Computed values

We ran SCAN on cubic AlCdPdHf (F-43m, cubic) and found that its ΔEf is -0.5 eV per atom.
When monoclinic PtCo2Fe3Mn2 (C2/m, monoclinic) is calculated with PET-OMat-S (machine-learned potential), the ΔEf is 0.0 eV per atom.
When hexagonal PdLaLi (P-62m, hexagonal) is calculated with optPBE-vdW, the ΔEf is -0.6 eV per atom.
When monoclinic Ru5MoTaW (Cm, monoclinic) is calculated with LDA (remark: doubtful: it includes the strain energy of another functional's geometry), the ΔEf is -0.1 eV per atom.
We ran rev-vdW-DF2 on rhombohedral Ge3Ga2Te6 (R-3m, rhombohedral) and found that its ΔEf is -0.1 eV per atom.
When triclinic C10H8Br2F2Sb2Ni (P-1, triclinic) is calculated with rVV10, the ΔEf is -0.1 eV per atom.
We ran r2SCAN on orthorhombic GaB2As3 (Imm2, orthorhombic) and found that its ΔEf is -0.1 eV per atom.
When tetragonal AlFeGe (I4mm, tetragonal) is calculated with r2SCAN, the ΔEf is 0.0 eV per atom.